- intermediate of the gas-phase silylation Rh(EtCp)(cod) + SiH4 → Rh(SiH3)(cod) + EtCpH, singlet, whose only reacting bonds are the old Rh-C and the new Rh-Si; EtCpH: 1-ethylcyclopentadiene, cod: 1,5-cyclooctadiene: r2SCAN-D4//ωB97X-D3(BJ) (remark: not checked against measurements) enthalpy at 298 K relative to the separated reactants 13.1 kJ/mol
- CHNC(CH₃)NCH/RuAl(110) with mixed Al/Ru termination: rev-vdW-DF2 (remark: some starts fell apart, so it may be short-lived) shortest bond from adsorbate C to surface Ru 2.06 Å, shortest bond from adsorbate N to surface Al 1.92 Å, shortest bond from adsorbate N to surface Ru 2.05 Å, longest C-N bond length within the adsorbate 1.41 Å, C-C bond length within the adsorbate 1.49 Å
- gallium nitride [P6₃mc], lattice N atom given an initial recoil energy, wurtzite structure, bonded to 4 Ga, 192-atom cell at 0 K, kicked along [-0.79 -0.21 1 -0.34], 40° from pointing at a bonded neighbour, on a line that passes 1.2 Å from the Ga atom 1.5 Å ahead, one trajectory after a recoil of 42.8 eV: RPBE on r2SCAN geometries (remark: not checked against measurements) potential energy over the perfect crystal's (at the trajectory's highest frame) 30.67 eV
- YF3(010) with one added YF3 unit, reaction Y(CH3)* + F* + Al(CH3)3(g) → Y(CH3)2* + AlF(CH3)2(g) at the added Y atom (originally bonded to 6 F), 1.66 nm² cell: HSE06-D3(BJ)//r2SCAN+rVV10 (remark: not checked against measurements) reaction energy of the ligand's uptake 0.86 eV
- step SiCl₄* → SiCl₃* + Cl* on F-precovered CsCl-type RuSi(110) (Ru/Si termination, 12.3 F nm⁻²), 0.97 nm² cell: optB88-vdW//rev-vdW-DF2 (remark: the same calculation in rev-vdW-DF2 missed its lab check on clean surfaces' barriers; the layer has a lower arrangement that the search missed; the surface itself rearranges; counts from the reactant's rearranged layer; the top may be too high, as its layer is in a higher form than the reactant's; may include a further rebuilding of the surface; only an estimate, as no saddle converged; DFT didn't follow the whole path) energy of the transition state relative to the gas-phase reactant 3.11 eV
- amorphous Ga-Zn oxide (Ga:Zn = 1:1), O atom (bonded to 3 Zn; 3.15 Å from the defect) at an O vacancy (charge 0; the missing O was bonded to 1 Ga and 2 Zn; nearest metals Ga at 1.5 Å, Zn at 1.6 Å, Zn at 1.8 Å, Zn at 2.9 Å and Zn at 3.8 Å): r2SCAN meta-GGA (remark: not checked against measurements; a learned potential made the glass; with the core hole its sign may differ) initial-state O 1s binding-energy shift (relative to its element's mean in the defect-free film) -0.67 eV, initial-state O 1s binding-energy shift (relative to the same atom without the defect) 0.13 eV
- oxygen-vacancy–selenium complex near the interface of an amorphous SiO₂ film on amorphous InGaZnO₄, 0.8 Å into the amorphous InGaZnO4 from interface 1: HSE06 hybrid DFT (remark: one site in one model; a lower structure may be missing; not checked against measurements) binding energy (positive if bound) relative to a free Se atom (charge +2 before and after) 1.27 eV, binding energy (positive if bound) relative to a free Se atom (Fermi level at the CBM of amorphous InGaZnO4) 2.62 eV
- bare (111)-oriented Ir, band of the rock of CH2 bonded to C and Ir (mixed with the rock of CH3 bonded to C; one mode per cell) at the reacting site after the step ZnEt2 → ZnEt* + Et*, 1.0 nm² cell: rev-vdW-DF2 (remark: such values missed their lab check in r2SCAN+rVV10; the product may have lower forms) harmonic wavenumber 647 cm-1
- short-circuited Mo(110)/HfO₂(001)/Mo(110) capacitor with a polar Pca2_1 film, 8 cation planes thick, bcc Mo strained to fit the film, abrupt single-domain model, polarization counted from cubic fluorite, with 1 O added for each outermost cation at its top interface, polarized away from the top interface: RPBE on r2SCAN+rVV10 geometries (remark: the same calculation in HSE06 missed its lab check) electron barrier (interface that the polarization points away from) 2.12 eV, electron barrier (interface that the polarization points toward) 2.15 eV, hole barrier (interface that the polarization points away from) 2.43 eV, hole barrier (interface that the polarization points toward) 2.40 eV
- gas-phase dissociative electron attachment e⁻ + SbCl2(NEt2) → SbCl(NEt2)⁻ + Cl: CCSD(T)//ωB97X-D3(BJ) (remark: not checked against measurements) thermochemical threshold energy at 0 K 1.91 eV
- lead interstitial in hydrogenated silicon nitride glass (SiN:H), 20 at.% hydrogen, charge +4, Fermi level at mid-gap, mean over cells' lowest sites: r2SCAN+rVV10 on r2SCAN geometries (remark: not checked against measurements; the glass is a bond-switching model; the guest binds to a flaw of the glass in some cells) solution energy (against bulk Pb) 7.04 eV, solution energy (against a free Pb atom) 3.94 eV
- a-InGaZnO (In:Ga:Zn = 2:3:1), O atom (neighbours Ga at 1.84 Å (which has 4 O), In at 2.17 Å (5 O), In at 2.45 Å (5 O), In at 2.47 Å (6 O); 2.49 Å from the defect) at an O vacancy holding two H (charge 0; as two H on metals; the missing O was bonded to 1 In and 2 Ga; nearest metals Ga at 1.8 Å, In at 2.2 Å, Ga at 2.4 Å, Ga at 3.4 Å and Ga at 3.8 Å): LAK on r2SCAN geometries (remark: such values missed their lab check; a learned potential made the glass) quadrupole coupling C_Q of ¹⁷O 2.50 MHz, field-gradient asymmetry η 0.86
- SiC (polytype 3C, space group F-43m, dopant Tl, C-site dopant occupancy 6.25%, concentration 3.0×10²¹ cm⁻³), periodic array of neutral dopants, at the undoped r2SCAN lattice, no spin-orbit coupling: r2SCAN meta-GGA (remark: not checked against measurements; the conduction band edge is ill-defined) shift on doping of the lowest level into which the conduction band edge splits (minority spin) -0.821 eV, spectral weight of the lowest level into which the conduction band edge splits (minority spin) 28 %, shift on doping of the second-lowest level into which the conduction band edge splits (minority spin) 0.431 eV, spectral weight of the second-lowest level into which the conduction band edge splits (minority spin) 61 %
- interstitial O near the interface of SiO2 on the polar faces of 4H-SiC, 7.2 Å into the 4H-SiC from interface 1, the Si face, (0001), of 4H-SiC against SiO2, bonded to 1 C + 2 Si at charge +2, bonded to 4 Si at charge -2: HSE06 hybrid DFT (remark: one site in one model; this method missed its lab check) transition level above valence band of 4H-SiC (0/-2) 2.52 eV, transition level below conduction band of 4H-SiC (0/-2) 0.61 eV, transition level above valence band of amorphous SiO2 (0/-2) 4.59 eV, transition level below conduction band of amorphous SiO2 (0/-2) 2.88 eV
- monoclinic ZrO2 [P21/c], Nb on Zr's site next to interstitial F, charge -2, spin 1, about C1 symmetry, nucleus: Zr with 7 O at 2.08 to 2.25 Å, 3.51 Å from the atom with the most spin: PBEsol on HSE06 geometries (remark: hardly checked against measurements for such a metal; the isotropic part is numerically unsure by about 3 MHz; the isotropic part lacks core polarization) isotropic ⁹¹Zr hyperfine coupling a -4.62 MHz
- α-cristobalite SiO2(101) with 4.9 OCH3 per nm², C atom (in C2H6Ga; bonded to 3 H and Ga; one of 2 alike) of reacted GaMe3 (split into C2H6Ga (on O) and C2H6 (with CH3 from the slab, with no bond to the surface)), coverage 0.61 per nm²: r2SCAN ΔSCF on r2SCAN+rVV10 geometries (remark: its lab check passed, but had no case like this; other products may be lower) core-level C 1s binding energy (from the vacuum level of the adsorbate-free surface, calibrated to one measured line) 288.26 eV
- sulfur at the coincidence-lattice interface between the (111) face of Cu and the (110) face of Mo, one solute atom per 1.11 nm², matched at 10:8 surface cells, rotated by 5.3°, Mo strained by 0.3% and -1.7%: r2SCAN meta-GGA (remark: not checked against measurements; an idealized interface, with no sites tried inside the Mo) segregation energy from a substitutional site in bulk Cu (negative if bound) (most stable site) -0.73 eV
- gaseous ZnCl(NiPr2), name: chloro(diisopropylamido)zinc: G0W0@ωB97X-D3(BJ)//ωB97X-D3(BJ) (remark: not checked against measurements) binding energy of occupied level 14 (counted from the highest, with levels of like energy grouped) 15.8 eV, binding energy of occupied level 15 (counted from the highest, with levels of like energy grouped) 16.4 eV, binding energy of occupied level 16 (counted from the highest, with levels of like energy grouped) 17.4 eV, binding energy of occupied level 17 (counted from the highest, with levels of like energy grouped) 17.4 eV, binding energy of occupied level 18 (counted from the highest, with levels of like energy grouped) 18.7 eV, binding energy of occupied level 19 (counted from the highest, with levels of like energy grouped) 19.7 eV
- Ir(111)/Pca2_1-Hf₀.₅Zr₀.₅O₂(111)/Ir(111) junction in short circuit, 6 cation planes thick, ordered alloy, fcc Ir strained to fit the film, abrupt single-domain model, polarization counted from cubic fluorite, with 1/2 O added and 1/2 H added for each outermost cation at its top interface, polarized away from the top interface: PBEsol with a finer k-mesh on r2SCAN+rVV10 geometries (remark: not checked against measurements; includes any change in the interface's reconstruction) energy change from the stoichiometric interface (relative to O2 and H2 at 0 K, uncorrected) -2.25 eV per OH added
- aqueous [Cu(C5H7O2)2(H2O)2], octahedral, doublet, ligand bound by 4 carbonyl O; ligand, in any protonation state: acetylacetonate: ωB97M-V/SMD//B3LYP-D4 with no outer waters HOMO energy -8.664 eV, LUMO energy (may be a diffuse state) 0.173 eV, continuum solvation energy -82.4 kJ/mol, dipole moment 0.39 D
- the reaction cyclo[CH(SiCl3)CHCHCHCH]* → (Cp)* + SiCl3* on Si-terminated Mo5Si3(110): harmonic transition-state theory on r2SCAN+rVV10//rev-vdW-DF2 (remark: the same calculation in rev-vdW-DF2 missed its lab check on barriers) log10 of the forward rate constant in s⁻¹ (200 °C) -8.7, log10 of the forward rate constant in s⁻¹ (300 °C) -4.7, log10 of the forward rate constant in s⁻¹ (400 °C) -2.0, log10 of the backward rate constant in s⁻¹ (300 °C, per site at unit coverages) -5.2, log10 of the reaction probability per collision from the gas (300 °C) -8.5
- theta-alumina, Hf–vacancy defect pair (Hf_Al–V_O), in its lowest form at each charge: HSE06 hybrid DFT (remark: not checked against measurements) lowest principal value of the elastic dipole (positive if it expands the crystal) (charge +1, Fermi level at the valence band top) 7.8 eV, middle principal value of the elastic dipole (positive if it expands the crystal) (charge +1, Fermi level at the valence band top) 9.9 eV, highest principal value of the elastic dipole (positive if it expands the crystal) (charge +1, Fermi level at the valence band top) 10.6 eV
- hydroxylated bixbyite Y2O3(111), with 3.1 bridging OH per nm², O atom (in C2F3O2; bonded to C, and to 2 Y of the surface) of the adsorbed product of the step OH* + CF3COOH → O2CCF3* + H2O, coverage 0.52 per nm²: PBEsol ΔSCF on r2SCAN+rVV10 geometries (remark: its lab check passed, but had no case like this; the product may have lower forms) core-level O 1s binding energy (from the vacuum level of the adsorbate-free surface, calibrated to one measured line) 536.59 eV, core-level O 1s binding-energy shift (relative to the substrate's own line) 3.45 eV
- interstitial chlorine in amorphous indium gallium zinc oxide (In:Ga:Zn = 1:1:4), charge -1, as a chloride ion, with Cl bonded to Zn at 2.45 Å, Zn at 2.49 Å, Zn at 2.65 Å, Zn at 2.76 Å: r2SCAN meta-GGA (remark: a learned potential made the glass) highest harmonic wavenumber of the defect's atoms, with the host held 208 cm-1, Bader charge of that Cl -0.68 e
- manganese at the coincidence-lattice interface between the (111) face of Rh and the (0001) face of Ti, substituting on the most open Rh site, one solute atom per 1.00 nm², matched at 16:13 surface cells, rotated by 13.9°, Ti strained by 1.6% and 1.6%: r2SCAN meta-GGA (remark: not checked against measurements; an idealized interface, with no sites tried inside the Ti) segregation energy from a substitutional site in bulk Rh (negative if bound) 0.79 eV
- H2O2 adsorbed on fluorinated bixbyite In2O3(111), with 3.4 bridging F per nm², coverage 0.56 per nm², intact: r2SCAN+rVV10 (remark: not checked against measurements) adsorption energy (negative if bound) -1.37 eV
- zb-GaN:Be,Hf with Be on 4.17% and Hf on 4.17% of cation sites, stress-free, one quasi-random Ga44Be2Hf2N48 cell: r2SCAN+rVV10 (remark: not checked against measurements) energy relative to the wurtzite phase 24.9 meV per formula unit
- ZrO₂ (polar orthorhombic Pca2₁) doped with Y on 12.5% of the cation sublattice and charge-balanced by vacancies on 3.12% of O sites, (001) film at -2% biaxial strain, one quasi-random Zr28Y4O62 cell, single domain, axis 1 the long one and 3 along the polarization as counted from fluorite: GGA-PBEsol (remark: not checked against measurements; a more distorted form of the stress-free polar phase is lower; linear only in small strains; functionals disagree widely) piezoelectric constant d33,f of a clamped film (along its normal) 1.72 pm/V
- Zr adatom on bare AlN(101̄0): HSE06+D3(BJ)//r2SCAN+rVV10 (remark: the same calculation in r2SCAN+rVV10 missed its lab check on metal adatoms) adsorption energy from the free atom (negative if bound) -4.717 eV
- 4H-silicon carbide [P6₃mc], B–F defect pair (B_C–Fᵢ), 4H polytype, charge +2, Cs symmetry, local vibrational mode: the highest of 2, mainly a stretch of F-B: RPBE at r2SCAN's lattice harmonic wavenumber 1034 cm-1
- a-InGaZnO (In:Ga:Zn = 10:1:1), O atom (bonded to 3 In; 3.33 Å from the defect) at interstitial H (charge -1; as a hydroxyl; nearest metals In at 2.4 Å, In at 2.7 Å, In at 2.8 Å, Ga at 2.9 Å and In at 3.4 Å): r2SCAN meta-GGA (remark: such values missed their lab check; a learned potential made the glass; the structure isn't a minimum in HSE06; it may ionize in a larger cell; metals trap two of the electrons, and in HSE06 such forms are almost never as stable as charge +1; includes a lasting rearrangement of the glass) quadrupole coupling C_Q of ¹⁷O 5.36 MHz, field-gradient asymmetry η 0.59
- gas-phase proton-transfer reaction PtF₆ + HI → PtF₅I + HF: ωB97X-D3(BJ) Pt-I distance (new bond in the first product) 2.60 Å, Pt-I Mayer bond order (new bond in the first product) 0.60, Hirshfeld charge on the Pt in the first product 0.81 e, H-F distance (new bond in the second product) 0.93 Å, H-F Mayer bond order (new bond in the second product) 0.97